Computed values

1. the reaction Rh(acac)(cod)* → Rh(acac)* + cod* on Rh(111) precovered with 2.5 CH3 per nm², 1.57 nm² cell, acac: acetylacetonate, cod: 1,5-cyclooctadiene: RPBE//rev-vdW-DF2 (remark: the search may have missed a lower arrangement of the layer; the clean surface's value is doubtful; DFT didn't follow the whole path) ΔΔE_TS (covered − clean, each vs. gas phase) -0.31 eV
2. reaction O2* → 2 O* on Ir(111) precovered with 1.2 (MeCp) per nm², 1.61 nm² surface supercell: optB88-vdW//rev-vdW-DF2 (remark: the same calculation in rev-vdW-DF2 missed its lab check on clean surfaces' barriers; the clean surface's cell may differ in width) ΔΔE_TS (covered − clean, each vs. gas phase) -0.20 eV
3. CO* decomposition to C* and O* over carbon-covered Mo(110) (8.9 C adatoms per nm²), 1.12 nm² surface supercell: RPBE//rev-vdW-DF2 (remark: the layer has a lower arrangement that the search missed; the surface itself rearranges; the layer rearranges into a higher form than its reference, and a lower one may exist; may include a further rebuilding of the surface) ΔΔE_TS (covered − clean, each vs. gas phase) -0.48 eV
4. the reaction N2H4* → NH2NH* + H* on Ru(0001) precovered with 1.3 PhEt per nm², 1.59 nm² cell, PhEt: ethylbenzene: optB88-vdW//rev-vdW-DF2 (remark: the same calculation in rev-vdW-DF2 missed its lab check on clean surfaces' barriers; the clean surface's cell may differ in width) ΔΔE_TS (covered − clean, each vs. gas phase) 0.36 eV
5. the reaction Al(CH3)2Cl* → Al(CH3)Cl* + CH3* on Al-terminated θ-CuAl2(001) precovered with 6.8 CH3 per nm², 1.46 nm² cell: r2SCAN+rVV10//rev-vdW-DF2 (remark: the same calculation in rev-vdW-DF2 missed its lab check on clean surfaces' barriers; the surface itself rearranges; the layer rearranges into a higher form than its reference, and a lower one may exist; it binds differently on the clean surface) ΔΔE_TS (covered − clean, each vs. gas phase) 1.47 eV
6. splitting of surface-bound MoCl5 into adsorbed MoCl4 and one chlorine adatom on the silicon-terminated (112) face of tetragonal MoSi2 precovered with 7.3 hydrogen atoms per square nanometer, 1.24 nm² surface supercell: r2SCAN+rVV10//rev-vdW-DF2 (remark: the same calculation in rev-vdW-DF2 missed its lab check on clean surfaces' barriers; the surface itself rearranges; the layer rearranges into a higher form than its reference, and a lower one may exist; it binds differently on the clean surface) ΔΔE_TS (covered − clean, each vs. gas phase) 1.62 eV